Simulation summary

Task: estimate the DFT (r2SCAN) result for Sn11CdBa4O16 (space group Pm, No. 6).
Answer: electron effective mass in the lightest direction 1.36 m₀, heaviest principal electron mass 9.98 m₀, vertical energy gap from the conduction band edge to the next band up 1.68 eV, smallest vertical gap to the next band up among states near the conduction band edge 1.26 eV, abs(E_c↑ − E_c↓) 0.00 eV and minimum eigenvalue of the hole effective-mass tensor 0.56 m₀

Q: What does DFT (r2SCAN) give for In4Sc2O9 (space group P-3c1, No. 165)?
A: The electron effective mass in the lightest direction is 0.32 m₀, the heaviest principal electron mass is 0.36 m₀, the vertical energy gap from the conduction band edge to the next band up is 1.14 eV, the smallest vertical gap to the next band up among states near the conduction band edge is 0.82 eV, the abs(E_c↑ − E_c↓) is 0.00 eV and the minimum eigenvalue of the hole effective-mass tensor is 1.97 m₀.